InBiO2 [R-3m], (10-10) surface, 8.7 Å film
functional: r²SCAN
N(E) within ~0.2 eV of EF: 0.185 states/eV per atom